HSE12 run on BaSrCrTaO6 (F-43m) (remark: not the ground state) finished: magnetic moment = 0.30 μB/atom
PBEsol+U run on LaGdGa2Al6 (Amm2) finished: magnetic moment = 0.72 μB/atom
PBEsol run on Cr2NiPtN (P4/mmm) finished: magnetic moment = 0.62 μB/atom
HSE06 run on Cu2NiSiO4 (P2/m) finished: magnetic moment = 0.25 μB/atom
HSE06 run on EuPo (Fm-3m) finished: magnetic moment = 3.50 μB/atom
PBEsol run on TiAg (Pmma), +2.4% (010) biaxial strain finished: magnetic moment = 0.00 μB/atom
r2SCAN run on Mn2CoZn (P4mm), -0.75% (100) biaxial strain finished: magnetic moment = 2.19 μB/atom
PBEsol+SOC run on MnNi2CuN (P4/mmm) (remark: not the ground state) finished: magnetic moment = 0.74 μB/atom
rMS-RPBEl run on Mn6AlGaN2 (Fm-3m) finished: magnetic moment = 1.82 μB/atom
PBEsol+SOC run on CoPd3 (P4/mmm) finished: magnetic moment = 0.71 μB/atom; vs experiment: CoPd3 (phase not stated): saturation moment per atom 0.84 μB
PBEsol run on MgMnCo2 (P4/mmm) finished: magnetic moment = 0.82 μB/atom
PBEsol run on AgCu2AlO4 (I-42m) finished: magnetic moment = 0.25 μB/atom